- MgTaPt2, (110) film, about 12 Å thick, with Cd for the outermost Mg: HSE06 hybrid DFT density of states within about 0.2 eV of the Fermi level 0.458 states/eV per atom
- Ta2MoCrN4 (tantalum molybdenum chromium nitride) in P-6m2, (11-20) slab, 7.1 Å film: HSE06 hybrid DFT density of states within about 0.2 eV of the Fermi level 0.343 states/eV per atom
- Ca2PdIn intermetallic in P4/mmm, (1 1 0) slab, 9.9 Å film: r2SCAN meta-GGA density of states within about 0.2 eV of the Fermi level 0.426 states/eV per atom
- TaAlB in Cmcm, (001) surface, 6.2 Å film: r2SCAN meta-GGA density of states within about 0.2 eV of the Fermi level 0.361 states/eV per atom